Relaxed structures from a DFT study of O on S's site at the Zn core of the 30° Shockley partial in ZnS (F-43m)

They can include metastable forms and reference structures, such as a clean host or a free molecule. Learned potentials proposed many of the starting structures, and made any amorphous part.

The defect in the dipole's cell (OS287Zn288, charge -1, net moment 1 μB), relaxed in r2SCAN:
576
Lattice="20.4859 -18.6917 0.9476 19.2474 18.6917 -1.1336 0 0 15.2456" pbc="T T T"
Zn 12.667 9.684 -0.463
Zn 25.906 9.754 -0.526
S 12.689 12.039 -0.462
S 25.898 12.066 -0.486
S 21.558 5.828 -0.368
Zn 17.111 6.577 -0.365
Zn 23.746 6.617 -0.429
S 17.101 8.919 -0.398
S 23.718 8.942 -0.443
Zn 19.304 9.704 -0.394
S 19.315 12.041 -0.372
Zn 14.906 12.801 -0.385
Zn 21.521 12.838 -0.401
Zn 21.624 3.498 -0.289
S 21.553 15.169 -0.334
Zn 17.173 15.935 -0.295
Zn 19.619 0.384 -0.094
Zn 12.996 0.328 -0.023
S 28.736 -3.354 0.136
Zn 17.563 -2.728 0.088
Zn 24.198 -2.722 0.102
S 15.393 -3.52 0.167
Zn 28.731 -5.739 0.271
S 13.267 -6.659 0.358
Zn 11.037 -2.735 0.391
Zn 30.986 -2.744 0.542
Zn 8.858 -5.844 0.556
S 8.841 -3.546 0.64
S 35.439 -3.545 0.636
Zn 4.517 -2.711 0.745
Zn 29.196 0.597 0.747
S 37.764 -0.414 0.765
Zn 35.586 0.375 0.811
S 4.583 -0.377 0.852
S 31.246 -0.416 0.874
Zn 2.421 0.408 0.919
Zn 9.137 0.308 0.962
S 35.741 2.706 0.993
Zn 4.834 3.519 1.095
Zn 31.44 3.571 1.117
S 9.326 2.678 1.219
S 31.447 5.879 1.188
Zn 7.122 6.604 1.249
S 29.252 2.836 1.321
S 11.559 5.767 1.411
Zn 27.026 6.673 1.356
S 27.013 8.98 1.37
Zn 24.814 12.863 1.431
Zn 11.574 3.377 1.461
Zn 24.93 3.48 1.5
S 18.245 5.82 1.547
S 24.866 5.814 1.461
Zn 13.766 6.546 1.492
Zn 20.438 6.6 1.536
S 13.774 8.906 1.452
S 20.415 8.933 1.511
Zn 15.983 9.681 1.505
Zn 22.614 9.726 1.469
S 16.006 12.027 1.521
S 22.613 12.053 1.497
Zn 18.216 12.814 1.537
S 16.124 2.706 1.605
S 22.753 2.71 1.618
Zn 18.309 3.482 1.63
S 18.26 15.153 1.605
Zn 20.474 15.956 1.582
S 27.337 -0.379 1.72
S 20.761 -0.397 1.815
Zn 16.321 0.372 1.818
Zn 22.941 0.386 1.774
S 14.173 -0.412 1.887
S 23.084 -15.945 2.03
S 18.694 -3.505 2.001
S 25.367 -3.483 2.019
Zn 20.877 -2.727 1.977
Zn 27.579 -2.699 2.033
Zn 18.698 -15.18 2.066
S 18.763 -12.847 2.132
S 25.376 -12.825 2.116
Zn 20.97 -12.055 2.103
S 20.99 -9.718 2.12
Zn 23.196 -8.94 2.123
S 16.56 -6.62 2.148
S 23.191 -6.598 2.085
Zn 18.748 -5.834 2.086
Zn 25.395 -5.826 2.118
Zn 14.263 -2.731 2.069
Zn 14.403 -12.054 2.218
S 27.622 -9.724 2.185
Zn 16.584 -8.942 2.168
S 29.837 -6.579 2.201
S 14.394 -9.741 2.253
Zn 29.832 -8.953 2.268
Zn 12.16 -5.874 2.271
S 12.128 -3.586 2.26
Zn 9.972 -8.944 2.395
S 9.956 -6.64 2.444
Zn 32.068 -5.877 2.387
S 32.11 -3.525 2.454
Zn 34.343 -2.767 2.545
S 5.581 -3.511 2.638
Zn 7.796 -2.697 2.567
S 7.836 -0.389 2.749
S 34.491 -0.424 2.722
Zn 38.872 0.388 2.679
S 1.314 -0.395 2.816
Zn 5.706 0.405 2.763
Zn 32.344 0.425 2.773
Zn 34.688 3.514 2.91
S 5.93 2.747 3.002
S 32.481 2.736 3.018
Zn 8.201 3.441 3.11
Zn 30.348 6.662 3.104
Zn 28.145 3.599 3.224
S 8.219 5.814 3.163
S 28.147 5.901 3.245
S 10.447 8.931 3.243
Zn 10.443 6.557 3.297
Zn 12.664 9.681 3.349
Zn 25.907 9.754 3.286
S 25.899 12.065 3.326
S 12.766 2.671 3.41
S 26.02 2.731 3.444
S 14.91 5.804 3.41
S 21.563 5.823 3.441
Zn 17.111 6.577 3.447
Zn 23.752 6.607 3.37
S 17.1 8.92 3.414
S 23.721 8.934 3.365
Zn 19.303 9.704 3.418
S 12.686 12.037 3.352
S 19.314 12.041 3.44
Zn 14.904 12.799 3.427
Zn 21.521 12.836 3.411
S 19.454 2.711 3.545
Zn 14.957 3.453 3.489
Zn 21.634 3.494 3.518
S 21.551 15.169 3.478
Zn 17.173 15.933 3.518
Zn 26.187 0.42 3.603
S 10.937 -0.541 3.705
S 17.462 -0.399 3.735
S 24.042 -0.404 3.713
Zn 19.632 0.382 3.709
Zn 12.997 0.329 3.789
Zn 21.994 -15.171 3.94
S 22.014 -3.501 3.894
Zn 17.565 -2.727 3.899
Zn 24.212 -2.738 3.903
S 19.778 -15.967 3.966
S 22.063 -12.831 4.006
Zn 17.68 -12.057 4.045
Zn 24.28 -12.055 4.022
S 24.304 -9.708 4.033
Zn 19.883 -8.943 4.026
S 19.866 -6.611 3.995
S 26.527 -6.589 4.036
Zn 22.063 -5.837 3.983
S 15.395 -3.518 3.978
S 28.748 -3.431 4.001
S 15.481 -12.854 4.115
S 17.685 -9.729 4.069
Zn 26.52 -8.946 4.084
Zn 15.442 -5.835 4.056
Zn 28.737 -5.808 4.102
Zn 13.288 -8.962 4.167
S 13.268 -6.657 4.17
Zn 11.037 -2.734 4.202
S 11.082 -9.722 4.287
Zn 8.858 -5.844 4.367
S 35.437 -3.547 4.449
Zn 30.987 -2.773 4.354
S 8.842 -3.546 4.451
Zn 4.516 -2.712 4.557
S 37.773 -0.417 4.583
Zn 35.603 0.378 4.634
S 4.581 -0.377 4.664
S 31.195 -0.408 4.663
Zn 2.418 0.406 4.732
Zn 9.138 0.309 4.773
S 35.745 2.708 4.81
Zn 4.833 3.515 4.907
Zn 31.466 3.591 4.937
S 9.325 2.679 5.031
S 31.447 5.89 5.002
Zn 29.255 0.618 5.098
Zn 7.121 6.597 5.062
S 29.254 2.864 5.152
S 11.557 5.77 5.223
Zn 27.034 6.668 5.16
S 27.017 8.977 5.179
Zn 24.815 12.861 5.243
Zn 11.573 3.379 5.272
Zn 24.909 3.52 5.35
S 24.863 5.839 5.284
Zn 13.764 6.547 5.304
Zn 20.442 6.597 5.346
S 13.772 8.907 5.265
S 20.417 8.93 5.32
Zn 15.981 9.681 5.316
Zn 22.616 9.72 5.277
S 16.003 12.028 5.335
S 22.614 12.049 5.307
Zn 18.214 12.813 5.349
S 16.127 2.706 5.415
S 22.749 2.711 5.438
Zn 18.314 3.48 5.439
S 18.248 5.817 5.357
S 18.257 15.152 5.419
Zn 20.472 15.956 5.394
S 20.751 -0.4 5.634
S 27.316 -0.381 5.611
Zn 16.327 0.372 5.627
Zn 22.922 0.387 5.609
S 14.178 -0.411 5.698
S 23.082 -15.947 5.843
S 18.693 -3.506 5.812
S 25.36 -3.488 5.835
Zn 20.878 -2.731 5.787
Zn 18.703 -15.179 5.88
S 18.764 -12.846 5.945
S 25.374 -12.829 5.929
Zn 20.971 -12.056 5.915
S 20.988 -9.719 5.932
Zn 23.194 -8.943 5.935
S 23.188 -6.6 5.896
Zn 18.746 -5.834 5.898
Zn 25.394 -5.838 5.93
Zn 14.264 -2.73 5.88
Zn 27.569 -2.736 5.871
Zn 14.408 -12.049 6.03
S 27.62 -9.732 6
Zn 16.585 -8.941 5.98
S 16.559 -6.62 5.959
S 29.842 -6.602 6.033
S 14.393 -9.738 6.065
Zn 29.834 -8.971 6.088
Zn 12.161 -5.873 6.083
S 12.129 -3.585 6.071
Zn 9.973 -8.943 6.207
Zn 32.069 -5.881 6.203
S 9.957 -6.64 6.256
S 32.105 -3.523 6.272
S 5.581 -3.512 6.449
Zn 34.343 -2.774 6.359
Zn 7.797 -2.698 6.378
S 34.48 -0.427 6.531
Zn 38.871 0.388 6.5
S 1.312 -0.396 6.632
S 7.836 -0.39 6.559
Zn 5.706 0.405 6.574
Zn 32.343 0.419 6.591
Zn 34.688 3.513 6.726
S 5.931 2.747 6.814
S 32.477 2.731 6.835
Zn 8.202 3.441 6.922
Zn 30.351 6.666 6.925
S 8.219 5.814 6.977
Zn 28.13 3.62 7.077
S 28.145 5.911 7.062
Zn 10.444 6.558 7.114
S 10.447 8.933 7.067
Zn 25.909 9.751 7.096
S 25.899 12.063 7.136
S 12.766 2.67 7.22
S 14.911 5.803 7.219
Zn 23.749 6.613 7.198
S 17.101 8.918 7.223
S 23.72 8.938 7.18
Zn 12.663 9.684 7.164
Zn 19.304 9.703 7.227
S 12.682 12.041 7.171
S 19.316 12.039 7.249
Zn 14.902 12.8 7.241
Zn 21.522 12.835 7.219
S 26.015 2.732 7.275
Zn 14.957 3.452 7.298
Zn 21.63 3.495 7.339
S 21.562 5.824 7.255
Zn 17.111 6.575 7.255
S 21.553 15.168 7.288
Zn 17.169 15.934 7.332
S 19.451 2.711 7.359
S 10.936 -0.542 7.515
S 17.462 -0.4 7.549
S 24.04 -0.405 7.541
Zn 19.631 0.382 7.531
Zn 26.178 0.427 7.533
Zn 12.996 0.328 7.598
S 22.01 -3.502 7.705
Zn 17.564 -2.727 7.71
Zn 24.206 -2.741 7.726
S 19.777 -15.968 7.782
Zn 21.994 -15.171 7.753
S 22.062 -12.831 7.818
Zn 24.279 -12.056 7.834
S 24.303 -9.709 7.845
Zn 19.882 -8.944 7.839
S 19.864 -6.612 7.807
S 26.523 -6.59 7.85
Zn 22.06 -5.838 7.795
S 15.395 -3.518 7.789
S 28.743 -3.436 7.826
S 15.478 -12.856 7.928
Zn 17.679 -12.059 7.858
S 17.684 -9.731 7.881
Zn 26.519 -8.948 7.897
Zn 15.442 -5.835 7.868
Zn 28.734 -5.815 7.924
Zn 13.288 -8.962 7.981
S 13.268 -6.657 7.982
Zn 11.037 -2.735 8.013
S 11.082 -9.721 8.101
Zn 8.859 -5.845 8.179
Zn 30.982 -2.772 8.178
S 8.842 -3.547 8.263
S 35.431 -3.545 8.266
Zn 4.517 -2.711 8.367
S 37.754 -0.415 8.397
S 4.583 -0.377 8.475
S 31.174 -0.408 8.474
Zn 2.422 0.408 8.543
Zn 35.576 0.375 8.461
Zn 9.139 0.308 8.584
S 35.736 2.705 8.627
Zn 4.835 3.519 8.719
S 9.326 2.678 8.842
Zn 31.46 3.582 8.765
S 31.445 5.882 8.818
Zn 7.122 6.603 8.876
Zn 29.254 0.617 9.012
S 29.247 2.863 8.981
S 11.56 5.767 9.035
Zn 27.026 6.667 8.983
S 27.014 8.975 8.993
Zn 11.575 3.377 9.083
S 24.861 5.825 9.104
Zn 13.767 6.545 9.114
S 13.775 8.905 9.075
S 20.415 8.933 9.131
Zn 15.984 9.679 9.126
Zn 22.613 9.726 9.089
S 16.008 12.026 9.143
S 22.613 12.053 9.118
Zn 24.814 12.863 9.052
S 16.123 2.705 9.226
Zn 24.913 3.499 9.199
S 18.244 5.819 9.168
Zn 20.437 6.6 9.158
Zn 18.218 12.812 9.159
S 18.261 15.151 9.226
Zn 20.475 15.955 9.203
S 22.745 2.709 9.257
Zn 18.309 3.481 9.25
Zn 16.32 0.371 9.437
Zn 22.939 0.388 9.449
S 14.173 -0.413 9.508
S 20.761 -0.398 9.453
S 27.316 -0.38 9.508
S 18.692 -3.507 9.623
Zn 20.874 -2.729 9.599
S 23.085 -15.945 9.654
Zn 18.697 -15.181 9.694
S 25.376 -12.825 9.742
Zn 20.968 -12.056 9.728
S 20.987 -9.719 9.744
Zn 23.193 -8.942 9.747
S 23.186 -6.6 9.708
Zn 18.747 -5.835 9.711
Zn 25.39 -5.831 9.742
S 25.355 -3.485 9.651
Zn 14.262 -2.732 9.691
Zn 27.568 -2.731 9.696
S 18.76 -12.848 9.758
Zn 14.405 -12.052 9.845
S 27.621 -9.724 9.815
Zn 16.584 -8.943 9.793
S 16.559 -6.621 9.772
S 14.392 -9.741 9.878
Zn 29.831 -8.952 9.908
S 29.831 -6.576 9.866
Zn 12.16 -5.875 9.896
S 12.127 -3.587 9.883
Zn 9.972 -8.947 10.022
Zn 32.064 -5.868 10.022
S 9.956 -6.642 10.068
S 32.091 -3.512 10.099
Zn 34.332 -2.769 10.176
Zn 7.797 -2.697 10.189
S 5.582 -3.511 10.259
Zn 38.875 0.389 10.304
S 1.315 -0.395 10.439
S 7.837 -0.39 10.371
S 34.437 -0.423 10.354
Zn 5.707 0.406 10.386
Zn 32.274 0.398 10.467
Zn 34.67 3.506 10.544
S 5.932 2.748 10.625
S 32.462 2.717 10.659
Zn 8.203 3.442 10.733
Zn 30.34 6.652 10.744
S 8.22 5.815 10.788
Zn 28.111 3.596 10.924
S 28.136 5.894 10.876
Zn 10.446 6.557 10.923
S 10.451 8.931 10.874
Zn 25.905 9.756 10.906
S 25.898 12.067 10.947
S 12.765 2.669 11.032
S 14.911 5.802 11.031
Zn 23.741 6.621 11.005
S 17.101 8.919 11.035
S 23.716 8.944 10.99
Zn 12.667 9.682 10.973
Zn 19.304 9.704 11.039
S 12.69 12.037 10.975
Zn 14.908 12.799 11.049
Zn 21.522 12.837 11.032
S 26.015 2.663 11.104
Zn 14.956 3.451 11.111
S 21.556 5.827 11.066
Zn 17.111 6.576 11.068
S 19.316 12.04 11.061
S 21.553 15.169 11.099
Zn 17.175 15.933 11.139
S 19.444 2.712 11.17
Zn 21.622 3.498 11.153
S 10.936 -0.542 11.326
Zn 19.617 0.383 11.335
S 17.451 -0.402 11.358
S 24.07 -0.399 11.375
Zn 12.996 0.328 11.41
S 22.003 -3.502 11.517
Zn 17.562 -2.73 11.522
Zn 24.191 -2.729 11.539
Zn 26.264 0.334 11.539
S 19.781 -15.966 11.59
Zn 21.996 -15.167 11.563
S 22.065 -12.827 11.629
Zn 24.282 -12.048 11.646
S 19.866 -6.612 11.619
Zn 22.063 -5.837 11.61
S 15.392 -3.521 11.601
S 15.472 -12.862 11.741
Zn 17.673 -12.062 11.672
S 17.683 -9.733 11.693
S 24.307 -9.7 11.657
Zn 19.881 -8.945 11.651
Zn 26.522 -8.931 11.711
S 26.526 -6.569 11.663
Zn 15.44 -5.839 11.68
S 28.716 -3.355 11.672
Zn 13.284 -8.968 11.794
S 13.266 -6.662 11.794
Zn 28.72 -5.748 11.754
Zn 11.037 -2.735 11.825
S 11.078 -9.731 11.913
Zn 8.858 -5.844 11.99
Zn 30.976 -2.701 12.001
S 8.841 -3.546 12.074
S 35.441 -3.549 12.069
Zn 4.518 -2.711 12.179
S 37.767 -0.416 12.199
Zn 35.594 0.375 12.25
S 4.583 -0.376 12.286
S 31.005 -0.365 12.318
Zn 9.138 0.308 12.396
Zn 2.421 0.408 12.353
S 35.745 2.706 12.431
Zn 4.835 3.52 12.53
Zn 31.391 3.531 12.585
S 31.427 5.847 12.63
S 9.326 2.678 12.654
Zn 7.123 6.605 12.685
S 29.197 2.768 12.789
S 11.56 5.767 12.846
Zn 27.022 6.678 12.785
S 27.012 8.984 12.801
Zn 11.575 3.377 12.895
S 24.856 5.838 12.905
Zn 13.767 6.545 12.926
S 13.777 8.905 12.886
S 20.415 8.934 12.944
Zn 15.984 9.681 12.939
Zn 22.613 9.726 12.903
S 22.613 12.054 12.931
Zn 24.814 12.863 12.865
S 16.122 2.705 13.038
Zn 24.911 3.516 12.977
S 18.244 5.819 12.981
Zn 20.437 6.601 12.971
S 16.008 12.027 12.956
Zn 18.217 12.814 12.971
S 18.261 15.153 13.038
Zn 20.475 15.956 13.015
S 22.741 2.713 13.062
Zn 18.307 3.482 13.063
O 27.198 -0.389 13.19
Zn 22.9 0.384 13.237
S 14.173 -0.413 13.321
S 20.733 -0.401 13.256
Zn 16.32 0.371 13.25
Zn 28.993 0.489 13.324
S 18.688 -3.51 13.435
Zn 20.871 -2.731 13.413
Zn 27.497 -2.416 13.439
S 23.085 -15.945 13.465
Zn 18.701 -15.177 13.502
Zn 20.973 -12.049 13.538
S 23.208 -6.575 13.52
Zn 18.743 -5.838 13.522
S 25.377 -3.422 13.456
Zn 14.262 -2.732 13.503
S 18.766 -12.844 13.568
S 25.377 -12.823 13.552
S 20.997 -9.71 13.555
S 27.623 -9.722 13.622
Zn 16.577 -8.95 13.604
Zn 23.203 -8.922 13.559
S 16.556 -6.627 13.583
Zn 25.415 -5.783 13.555
Zn 14.384 -12.07 13.657
S 14.386 -9.754 13.689
Zn 29.835 -8.953 13.71
S 29.845 -6.582 13.653
Zn 12.16 -5.875 13.706
S 12.127 -3.587 13.694
Zn 9.971 -8.944 13.831
Zn 32.073 -5.865 13.82
S 9.956 -6.64 13.879
S 32.112 -3.516 13.886
Zn 34.345 -2.767 13.977
Zn 7.797 -2.697 14.001
S 5.581 -3.511 14.072
S 34.474 -0.425 14.135
Zn 38.873 0.389 14.114
S 7.836 -0.389 14.182
Zn 5.706 0.406 14.197
Zn 32.304 0.371 14.181
S 1.315 -0.395 14.25
Zn 34.668 3.504 14.343
S 5.931 2.748 14.436
S 32.473 2.702 14.452
Zn 8.202 3.442 14.544
Zn 30.344 6.661 14.545
S 8.22 5.815 14.598
Zn 28.144 3.64 14.685
S 28.135 5.929 14.681
Zn 10.445 6.557 14.733
S 10.451 8.931 14.68
S 12.765 2.669 14.844
S 26.043 2.669 14.844
S 14.911 5.802 14.844
Zn 26.276 0.31 14.889
Zn 14.956 3.452 14.923
S 19.446 2.713 14.982
S 10.936 -0.542 15.139
S 24.072 -0.396 15.122
S 17.452 -0.401 15.172
S 22.009 -3.499 15.329
S 19.781 -15.966 15.4
Zn 21.996 -15.167 15.374
S 22.066 -12.827 15.44
S 19.868 -6.611 15.429
Zn 22.065 -5.834 15.418
S 15.474 -12.862 15.548
Zn 17.673 -12.061 15.479
Zn 24.283 -12.047 15.456
S 17.684 -9.732 15.503
S 24.31 -9.698 15.466
Zn 19.882 -8.943 15.46
Zn 26.525 -8.927 15.516
S 26.534 -6.566 15.467
Zn 15.441 -5.837 15.491
Zn 13.287 -8.965 15.602
S 11.081 -9.723 15.722
